Calculated properties

With CCSD(T)//ωB97X-D3(BJ), we obtain for BHBr2 + SiH4 → BH2Br + SiH3Br (gas-phase ligand exchange) (remark: not checked against measurements) a 298 K reaction enthalpy of -5.2 kJ/mol. Calculations on an O atom (bonded to 2 In and 1 Ga at 1.76 to 2.15 Å) in a-In-Ga-O (cation ratio In:Ga = 1:2) (melt-quench model no. 4, without defects) with LAK on r2SCAN geometries (remark: such values missed their lab check; a learned potential made the glass) yield a C_Q (e²qQ/h) of ¹⁷O of 4.42 MHz. Calculations on the (Ga_{Sn} + N_{O}) complex in tetragonal rutile SnO2 (charge +4, C1 symmetry, local vibrational mode: the 4th highest of 4 found about its light atoms, in a phonon gap) with r2SCAN yield a modal KE fraction (O neighbour, 1.27 Å from defect N) of 0.23, a fraction of the mode's kinetic energy localized on the defect's N atom of 0.22, a largest single-atom fractional contribution to the kinetic energy of the mode among 3 nearby oxygen atoms of 0.11, a modal KE fraction (O neighbour, 1.26 Å from defect N) of 0.09, a modal KE fraction (nearby O, 2nd highest value of 3) of 0.08 and a mode kinetic energy fraction on the 3rd-largest contributor of 3 nearby O atoms of 0.07. With transition-state theory on RPBE//r2SCAN+rVV10, we obtain for the etch step (*Si)SiCl3 + HCl(g) → *SiH + SiCl4(g) (HCl breaking the last Si-Si back bond; once the site has reacted with 2 HCl) on chlorine-passivated Si0.5Ge0.5(100)-2×1 surface with a single Cl bonded to every dimer atom (Si site with initial bond lengths Si–Cl 2.04, 2.04, 2.04 Å and Si–Si 2.38 Å, 2.38 Å bond cleaved, 1.22 nm² cell) (remark: r2SCAN+rVV10 missed its lab check on barriers; a higher saddle may lie on the way; a lower path may exist; includes the strain of a crowded layer; one random arrangement of the alloy) a common logarithm of the rate in s⁻¹ per empty site for crossing the barrier from the gas at 1 Torr and 25 °C of -34.8, a common logarithm of the rate in s⁻¹ per empty site for crossing the barrier from the gas at 1 Torr and 250 °C of -18.6 and a common logarithm of the rate in s⁻¹ per empty site for crossing the barrier from the gas at 1 Torr and 600 °C of -9.8. With DD-PBE0 on HSE06 geometries, we obtain for a Rh_{i} center in monoclinic HfO2 (charge +2, spin 1/2, about Ci symmetry, nucleus: Hf with 7 O at 2.04 to 2.24 Å, 7.03 Å from the atom with the most spin, mean of 2 alike) (remark: hardly checked against measurements for such a metal; the isotropic part lacks core polarization) a ¹⁷⁷Hf isotropic hyperfine parameter a_iso of 1.73 MHz and a ¹⁷⁷Hf dipolar HFC A_dip (A∥ = A_iso + 2A_dip) of 0.10 MHz. With HSE06, we obtain for In on Ga's site next to a vacancy of Ga in wurtzite GaN (P63mc) (charge 0, spin 3/2, about Cs symmetry, nucleus: Ga with 4 N at 1.93 to 1.94 Å, 3.91 Å from the atom with the most spin, mean of 2 alike) (remark: the isotropic part lacks core polarization) a smallest-magnitude principal value of the ⁶⁹Ga hyperfine tensor of -29.2 MHz, a gallium-69 hyperfine parameter along the principal axis of second-strongest coupling of -32.7 MHz and a ⁶⁹Ga A-tensor eigenvalue of largest magnitude of -33.3 MHz. With PBEsol, we obtain for a Rh_{Ta} center in B1 TaC (remark: not checked against measurements) a ΔE^f (hydrostatic, ΔV/V_0 = -1.5%) of -33 meV, a ΔE^f (hydrostatic, ΔV/V_0 = +1.5%) of 28 meV, a formation energy shift under -2% in-plane biaxial strain on (001) of -115 meV, a formation energy shift under +2% in-plane biaxial strain on (001) of 31 meV, a ΔE^f (σ ∥ [100], ε = -1%) of -19 meV and a ΔE^f (σ ∥ [100], ε = +1%) of 9 meV. Calculations on near-interface O vacancy in Al2SiO5/GaN(0001) (3.3 Å on the Al2SiO5 side of interface 2 (N-face GaN(000-1)/a-Al2SiO5), 1 Al + 1 Si coordinated site) with HSE06 (remark: one site in one model) yield a net spin magnetic moment in charge state +1 of 1 Bohr magnetons, a shortest distance between Al atoms on opposite sides of the vacancy, charge state +1 of 3.24 Å and a maximum Hirshfeld spin moment on a single atom (Si), charge state +1 of 0.46 Bohr magnetons. With HSE06, we obtain for N vacancy near the amorphous Al2O3/amorphous Si3N4 interface (at a depth of 3.1 Å in amorphous Si3N4 from interface 2, 3-fold coordinated by Si) (remark: one site in one model; the carrier is trapped on other atoms nearby; this method missed its lab check) an isotropic N-14 hyperfine coupling constant of the atom with the largest spin density, charge state +2 of 30.8 MHz. Calculations on the insertion channel of the gas-phase SiH2 + RuCl4 reaction leading to Ru(SiH2Cl)Cl3 with CCSD(T)//ωB97X-D3(BJ) (remark: the same calculation in ωB97M-V missed its lab check on transition metals' reaction enthalpies; a ground state's spin is unsure) yield a 298 K reaction enthalpy of -371.5 kJ/mol. Calculations on an unsupported 1.78-nm-thick nanosheet with (0001) faces, made of Re (P63/mmc) (number of atomic layers N = 8) with r2SCAN (remark: this method missed its lab check on elements' work functions) yield a Φ of 4.94 eV. Calculations on an In atom (with a share of the trapped electrons; neighbours O at 2.07, 2.18, 2.23 and 2.50 Å; nearest metal Ga at 2.60 Å; 3.67 Å from the defect) at interstitial H (charge -1; as a hydroxyl; nearest metals Ga at 2.6 Å, In at 2.7 Å, Ga at 2.8 Å, Ga at 2.9 Å and Ga at 3.2 Å) in a-In-Ga-O (cation ratio In:Ga = 1:5) with LAK on r2SCAN geometries (remark: such values missed their lab check, which had only other elements; a learned potential made the glass; metals trap two of the electrons, and in HSE06 such forms are almost never as stable as charge +1; includes a lasting rearrangement of the glass) yield a QCC C_Q for In-115 of -411 MHz and a quadrupolar asymmetry parameter η_Q of 0.21.